Calculated properties

SOGGA run on CrCs₂ClBr₅ (I4mm), under biaxial strain of +2.4% in the (001) plane, other dimensions fixed finished: density of states within about 0.2 eV of the Fermi energy = 1.117 states/eV per atom, spin polarisation of the electronic states near the Fermi level = 72.33 %, highest spin moment of any atom = 2.245 Bohr magnetons, total energy per atom referenced to zero strain = 2.541 meV atom⁻¹, average in-plane stress (tensile positive) = 0.498 GPa
DFT-PBEsol run on PtNp (Cmcm), under biaxial strain of +3% in the (001) plane, other dimensions fixed (remark: without LO-TO splitting) finished: highest Γ-point phonon frequency = 109 1/cm
DFT-PBEsol run on Pb₂FeTiO₆ (Fm-3m) finished: magnetic moment = 0.2 μB/atom
DFT-HSE06 run on Co₄RhTa (F-43m) finished: density of states within about 0.2 eV of the Fermi energy = 0.514 states/eV per atom, spin polarisation of the electronic states near the Fermi level = -41.78 %, highest spin moment of any atom = 2.083 Bohr magnetons
SOGGA run on Pt₃V (Pmmn), cell parameters taken from NbPt₃ finished: density of states within about 0.2 eV of the Fermi energy = 0.957 states/eV per atom
WC run on RbAgSiCl6 (P312), at 4 GPa finished: volume = 24 Å^3/atom
LAK run on AlTi₄SiC₂ (P-6m2) finished: density of states within about 0.2 eV of the Fermi energy = 0.377 states/eV per atom
PBE+U run on CrCs₂O₃ (Cmce) finished: lattice parameter a = 6.063 angstrom, lattice parameter b = 12.84 angstrom, lattice parameter c = 14.19 angstrom
PET-MAD-S 1.6 (machine-learned potential) run on Ag₂RuLa₄ (C2/m), under 6 GPa pressure finished: volume = 24 Å^3/atom
rev-vdW-DF2 run on Nb₂Te₉ (C2/c) finished: volume = 32 Å^3/atom
r2SCAN+D3(BJ) run on C₁₈H₁₂N₆NiS₄ (P-1), under 3 GPa pressure finished: softest optical mode frequency at q = 0 (negative if unstable) = 54.65 1/cm
MACE-MPA-0 (machine-learned potential) run on MnNiSrGe₂ (I-4m2) finished: ΔEf = -0.4 eV atom⁻¹
DFT-PBEsol run on Ag₃AsSSe₃ (Cm) finished: mean Ag-site bond distance (CN = 4) = 2.627 angstrom
DFT-PBEsol run on InNiRhMn (Pmmm) finished: D_calc = 9.670 g/cm3, mean nearest-neighbour distance = 2.655 angstrom, lattice parameter a = 3.444 angstrom, lattice parameter b = 4.042 angstrom, lattice parameter c = 4.088 angstrom, mean In-site bond distance (CN = 12) = 2.734 angstrom
DFT-PBEsol run on Ga₂ZnMg₆ (P-62m) finished: softest optical mode frequency at q = 0 (negative if unstable) = 66.71 1/cm
EAM (force field) run on Ag₇Pt₃ (C2/m), +0.75% biaxial strain parallel to (001) finished: total energy per atom referenced to zero strain = 1.051 meV atom⁻¹, average in-plane stress (tensile positive) = 1.409 GPa
HSE06+D3 run on C₄H₁₂F₄O₂Se₂Sn₂ (P-1), +1.2% [100] uniaxial strain (remark: doubtful: the cell may not be fully relaxed) finished: average electron effective mass = 1.29 m_e
DFT-HSE06 run on CPb₃ (Pmmn) (remark: doubtful: it includes the strain energy of another functional's geometry) finished: ΔEf = 0.9 eV atom⁻¹
PBEsol+DMFT run on Ir₅NiCr₂ (I4/mmm) finished: highest long-lived on-site d-electron moment in the paramagnetic (PM) phase = 1.373 Bohr magnetons, maximum short-time (τ = 0) d-shell moment = 2.425 Bohr magnetons, quasiparticle mass renormalization = 1.937
DFT-r2SCAN run on Sn₅In₇ (Pmm2) finished: volume = 27 Å^3/atom
TPSSh run on LiNbO3-type ZnGeO₃, under 3 GPa pressure finished: calculated lowest direct bandgap = 3.110 eV
DFT-PBEsol run on GaSr₂Se₄ (P2₁/c) finished: aggregate shear-wave velocity VS = 1.888 km s⁻¹, elastic-constant Debye temperature TD = 209.7 K
DFT-PBEsol run on Pb₂MgSeTe₂ (Immm) finished: direction-averaged hole mass mh (harmonic mean) = 0.204 m_e
DFT-PBEsol run on Ti₂SnPb₃O₉ (P4/mmm), under 1.5 GPa pressure finished: volume = 12 Å^3/atom